{"compound": "aqueous species Fe(C2H7O7P2)(H2O)5⁺", "system": "octahedral, quintet, ligand bound by 1 phosphoryl O, protonated at alcohol O and phosphoryl O ×3; ligand, in any protonation state: 1-hydroxyethane-1,1-diphosphonate", "method": "B3LYP-D4/C-PCM with 12 explicit outer waters", "average bond distance between Fe and the phosphoryl O of the ligand [Å]": 2.006, "average Fe–O distance to the coordinated water molecules [Å]": 2.190, "number of H-bonds donated to outer-shell waters": 9, "number of H-bonds accepted from outer-shell waters": 5}